Calculated properties

## orthorhombic ordered MoSe1.5Te0.5 (#44), +1.5% biaxial (010) strain at constant perpendicular cell length
PBE+D3(BJ) results
E_strain: 5.546 meV/atom
average in-plane stress (tensile positive): 2.904 GPa

## trigonal AlBN2 (#156), +3% biaxial (0001) strain at constant perpendicular cell length
HSE06@PBE results
calculated Eg: 5.05 eV